First-principles data

[r2SCAN+rVV10] Cl₅GaTl (space group No. 2): number of 3p electrons per chlorine atom in filled states = 5.4, centre of gravity of the occupied Cl 3p states with respect to the top of the valence band = -1.45 eV
[r2SCAN] AlC₂Nb₄S (space group No. 187): number of 3p electrons per sulfur atom in filled states = 4.5, centre of gravity of the occupied S 3p states with respect to the Fermi energy = -5.89 eV
[r2SCAN] HfIr₂Sc₂ (space group No. 164): number of 3d electrons per scandium atom in filled states = 1.8, centre of gravity of the occupied Sc 3d states with respect to the Fermi energy = -2.04 eV, number of 5d electrons per hafnium atom in filled states = 3.0, centre of gravity of the occupied Hf 5d states with respect to the Fermi energy = -2.88 eV, number of 5d electrons per iridium atom in filled states = 8.1, centre of gravity of the occupied Ir 5d states with respect to the Fermi energy = -3.00 eV
[r2SCAN] La2Pd9Bi (space group P4/mmm): number of 5d electrons per lanthanum atom in filled states = 2.2, centre of gravity of the occupied La 5d states with respect to the Fermi energy = -3.09 eV, number of 4f electrons per lanthanum atom in filled states = 0.3, centre of gravity of the occupied La 4f states with respect to the Fermi energy = -2.56 eV, number of 4d electrons per palladium atom in filled states = 9.3, centre of gravity of the occupied Pd 4d states with respect to the Fermi energy = -2.81 eV
[r2SCAN] MnCu5Al2 (space group P4/mmm): number of 3d electrons per manganese atom in filled states = 5.6, centre of gravity of the occupied Mn 3d states with respect to the Fermi energy = -3.19 eV, number of 3d electrons per copper atom in filled states = 9.7, centre of gravity of the occupied Cu 3d states with respect to the Fermi energy = -3.59 eV, number of 3p electrons per aluminum atom in filled states = 2.9, centre of gravity of the occupied Al 3p states with respect to the Fermi energy = -3.81 eV
[r2SCAN] GaHf₄N₂ (space group No. 63): number of 2p electrons per nitrogen atom in filled states = 4.1, centre of gravity of the occupied N 2p states with respect to the Fermi energy = -5.54 eV
[r2SCAN+rVV10] C₁₃H₈AgF₃N₂O₃S₂ (space group No. 2): number of 4d electrons per silver atom in filled states = 9.8, centre of gravity of the occupied Ag 4d states with respect to the top of the valence band = -1.69 eV, number of 2p electrons per carbon atom in filled states = 2.7, centre of gravity of the occupied C 2p states with respect to the top of the valence band = -5.37 eV, number of 2p electrons per oxygen atom in filled states = 4.8, centre of gravity of the occupied O 2p states with respect to the top of the valence band = -3.63 eV
[r2SCAN+rVV10] C₄H₁₂O₆P₂ (space group No. 2): number of 2p electrons per carbon atom in filled states = 3.3, centre of gravity of the occupied C 2p states with respect to the top of the valence band = -3.03 eV, number of 1s electrons per hydrogen atom in filled states = 0.6, centre of gravity of the occupied H 1s states with respect to the top of the valence band = -4.26 eV, number of 3p electrons per phosphorus atom in filled states = 1.3, centre of gravity of the occupied P 3p states with respect to the top of the valence band = -4.95 eV
[r2SCAN] MnNbPdSe₄ (space group No. 8): number of 4p electrons per selenium atom in filled states = 4.5, centre of gravity of the occupied Se 4p states with respect to the Fermi energy = -3.64 eV
[r2SCAN+rVV10] BaSn2S5 (space group Pccn): number of 5p electrons per barium atom in filled states = 6.0, centre of gravity of the occupied Ba 5p states with respect to the top of the valence band = -11.76 eV, number of 5s electrons per tin atom in filled states = 1.2, centre of gravity of the occupied Sn 5s states with respect to the top of the valence band = -7.77 eV, number of 5p electrons per tin atom in filled states = 2.0, number of 3p electrons per sulfur atom in filled states = 4.8
[r2SCAN] InRh₂Ti (space group No. 123): number of 4d electrons per rhodium atom in filled states = 8.4, centre of gravity of the occupied Rh 4d states with respect to the Fermi energy = -3.09 eV, number of 3d electrons per titanium atom in filled states = 2.7, centre of gravity of the occupied Ti 3d states with respect to the Fermi energy = -3.09 eV, number of 5s electrons per indium atom in filled states = 1.0, centre of gravity of the occupied In 5s states with respect to the Fermi energy = -6.93 eV
[r2SCAN] AgBa₃BiO₆ (space group No. 167): number of 4d electrons per silver atom in filled states = 9.9, centre of gravity of the occupied Ag 4d states with respect to the top of the valence band = -2.00 eV, number of 5p electrons per barium atom in filled states = 5.9, centre of gravity of the occupied Ba 5p states with respect to the top of the valence band = -11.09 eV, number of 6s electrons per bismuth atom in filled states = 1.0, centre of gravity of the occupied Bi 6s states with respect to the top of the valence band = -8.54 eV